Simulation summary

- GeSi5C5Sn (space group R3), +2% biaxial strain in the (0001) plane, other dimensions held: PBEsol harmonic average of the effective mass of holes over crystal directions 0.638 mₑ, E_strain 13.68 meV atom⁻¹, mean in-plane stress σ∥ (positive = tensile) 8.159 GPa
- Fe3SSe2 (space group P-6m2, No. 187), uniaxial [1-100] strain of -0.8%: PBE atomic volume 15.1 Å3/atom
- Ge3Si3N8 (space group P-6, No. 174): HSE06@PBE theoretical Eg (direct) 4.742 eV
- KRb3Ni2O4 (space group Amm2, No. 38), biaxial ε∥ = -2.4%, (001) plane: SevenNet-l3i5 (machine-learned potential) atomic volume 22.1 Å3/atom
- W3Mo5N8 (space group Cm, No. 8): PBEsol shortest W–neighbor distance in the first coordination shell 2.112 Å, maximum first-shell bond length around tungsten 2.206 Å
- MgGeN2 (space group P21/c), -1% biaxial strain in the (010) plane: PBEsol atomic volume 12.4 Å3/atom
- NaY3S3TeSe (space group P-6, No. 174): PBEsol ΔHf -1.33 eV/atom
- NbNi3 (space group Pm-3m, No. 221), at 7.5 GPa: PBEsol c12 226.4 GPa, c44 25.65 GPa, highest spin moment of any atom 0.097 μ_B, Poisson's ratio from the Hill-averaged bulk and shear moduli 0.437, polycrystalline longitudinal sound velocity 5.661 km/s, transverse elastic wave velocity in the polycrystal 1.895 km/s
- CdMgGa4O8 (space group F-43m, No. 216), biaxial ε∥ = +2%, (001) plane: PBEsol E_strain 4.327 meV atom⁻¹, mean in-plane stress σ∥ (positive = tensile) 3.240 GPa
- In4Se3S (space group P3m1, No. 156): LDA harmonic average of the effective mass of holes over crystal directions 0.098 mₑ, Hill-averaged shear modulus GH 16.89 GPa, E_Hill 43.56 GPa, c11 72.14 GPa, c12 25.91 GPa
- Mg2PdZn (space group P4/mmm, No. 123), -3% uniaxial deformation along [110], cell otherwise fixed: r2SCAN (remark: doubtful) mean carrier speed at the Fermi energy 9.887 10⁵ m/s
- Ag6CSe (space group P-6m2, No. 187), at 12 GPa: SCAN electronic density of states near the Fermi level (within about 0.2 eV) 0.236 states/eV per atom